With r²SCAN, we obtain for Pd12Pt5Ag (C2/m, monoclinic) a 4d-projected local density of states at the Fermi level per eV per palladium atom of 1.17, a 5d-projected local density of states at the Fermi level per eV per platinum atom of 1.45 and a 4d-projected local density of states at the Fermi level per eV per silver atom of 0.16.
Calculations on Ag5SbTe6 (C2/m, monoclinic) with r2SCAN+rVV10 yield a 4d-projected local density of states at the Fermi level per eV per silver atom of 0.16, a 5s-projected local density of states at the Fermi level per eV per antimony atom of 0.16, a 5p-projected local density of states at the Fermi level per eV per antimony atom of 0.16, a 5s-projected local density of states at the Fermi level per eV per tellurium atom of 0.014 and a 5p-projected local density of states at the Fermi level per eV per tellurium atom of 0.73.
Calculations on Sr4Ca4Mg (I4/mmm) with r²SCAN yield a 4d-projected local density of states at the Fermi level per eV per strontium atom of 1.21 and a 3d-projected local density of states at the Fermi level per eV per calcium atom of 0.82.
With r²SCAN, we obtain for CaPd4Zn2 (Fmmm, orthorhombic) a 3d-projected local density of states at the Fermi level per eV per calcium atom of 0.19, a 4d-projected local density of states at the Fermi level per eV per palladium atom of 0.19 and a 3d-projected local density of states at the Fermi level per eV per zinc atom of 0.007.
With r²SCAN, we obtain for Sc4SbN2S (P-6m2, hexagonal) a 3d-projected local density of states at the Fermi level per eV per scandium atom of 0.84, a 5s-projected local density of states at the Fermi level per eV per antimony atom of 0.022, a 5p-projected local density of states at the Fermi level per eV per antimony atom of 0.54, a 2p-projected local density of states at the Fermi level per eV per nitrogen atom of 0.055 and a 3p-projected local density of states at the Fermi level per eV per sulfur atom of 0.055.
Calculations on TiCo6Si6 (P6/mmm) with r²SCAN yield a 3d-projected local density of states at the Fermi level per eV per titanium atom of 0.67, a 3d-projected local density of states at the Fermi level per eV per cobalt atom of 0.40 and a 3p-projected local density of states at the Fermi level per eV per silicon atom of 0.12.
With r²SCAN, we obtain for Sc5O5N (C2/m, monoclinic) a 3d-projected local density of states at the Fermi level per eV per scandium atom of 0.51, a 2p-projected local density of states at the Fermi level per eV per oxygen atom of 0.037 and a 2p-projected local density of states at the Fermi level per eV per nitrogen atom of 0.042.
With r²SCAN, we obtain for Mg3RhZn8 (R3m, rhombohedral) a 4d-projected local density of states at the Fermi level per eV per rhodium atom of 0.39 and a 3d-projected local density of states at the Fermi level per eV per zinc atom of 0.005.
With r²SCAN, we obtain for Sr2Ag3Zn4Al (P-4m2, tetragonal) a 4d-projected local density of states at the Fermi level per eV per strontium atom of 0.86, a 4d-projected local density of states at the Fermi level per eV per silver atom of 0.047, a 3d-projected local density of states at the Fermi level per eV per zinc atom of 0.007 and a 3p-projected local density of states at the Fermi level per eV per aluminum atom of 0.74.
Calculations on CaC2-type YbC2 with r²SCAN yield a 5d-projected local density of states at the Fermi level per eV per ytterbium atom of 0.12, a 4f-projected local density of states at the Fermi level per eV per ytterbium atom of 2.85 and a 2p-projected local density of states at the Fermi level per eV per carbon atom of 0.083.
With r²SCAN, we obtain for ScZrRh (Cmcm) a 3d-projected local density of states at the Fermi level per eV per scandium atom of 0.46, a 4d-projected local density of states at the Fermi level per eV per zirconium atom of 0.88 and a 4d-projected local density of states at the Fermi level per eV per rhodium atom of 0.34.
With r²SCAN, we obtain for Ti5Rh6Au (Immm, orthorhombic) a 3d-projected local density of states at the Fermi level per eV per titanium atom of 0.87, a 4d-projected local density of states at the Fermi level per eV per rhodium atom of 0.40 and a 5d-projected local density of states at the Fermi level per eV per gold atom of 0.15.
With r²SCAN, we obtain for NdAuSn (P63/mmc, hexagonal) a 5d-projected local density of states at the Fermi level per eV per neodymium atom of 0.72, a 5d-projected local density of states at the Fermi level per eV per gold atom of 0.067, a 5s-projected local density of states at the Fermi level per eV per tin atom of 0.010 and a 5p-projected local density of states at the Fermi level per eV per tin atom of 0.13.
Calculations on SrMgIn11 (C2/m, monoclinic) with r²SCAN yield a 4d-projected local density of states at the Fermi level per eV per strontium atom of 0.32, a 5s-projected local density of states at the Fermi level per eV per indium atom of 0.12 and a 5p-projected local density of states at the Fermi level per eV per indium atom of 0.29.
Calculations on Tb2Ni12As7 (P-6, hexagonal) with r²SCAN yield a 5d-projected local density of states at the Fermi level per eV per terbium atom of 0.47, a 3d-projected local density of states at the Fermi level per eV per nickel atom of 0.59, a 4s-projected local density of states at the Fermi level per eV per arsenic atom of 0.023 and a 4p-projected local density of states at the Fermi level per eV per arsenic atom of 0.29.
Calculations on VCr2Mn (F-43m) with r²SCAN yield a 3d-projected local density of states at the Fermi level per eV per vanadium atom of 0.092, a 3d-projected local density of states at the Fermi level per eV per chromium atom of 0.12 and a 3d-projected local density of states at the Fermi level per eV per manganese atom of 0.19.